Calculated properties

Crystal; Space group; Theory; Result
CuAlCrO4; #15; r²SCAN+U; formation energy -2.3 eV per atom
Zr10CoPd10Pb9Bi; Pmm2; r2SCAN meta-GGA; "density 10.11 g/cm³; energy above competing phases 52 meV/atom; cohesive energy 4.77 eV/atom; states at Fermi level 0.18 per eV per atom"
La2FeNiSi2; #115; r2SCAN meta-GGA; volume 20 Å³ per atom
Y2NbS5; #1; r²SCAN+rVV10; "largest atomic moment 0.53 μB; magnetisation 0.00 T; lead of parallel spins over the best other order -10 meV per magnetic atom"